| crystal | space group | method | net moment [μB per atom] |
|---|---|---|---|
| Sr15CaCo8Nb8O48 | Cm | r²SCAN+U | 0.00 |
| AgFe(SeO3)2 | Pna21 | r²SCAN+U | 0.00 |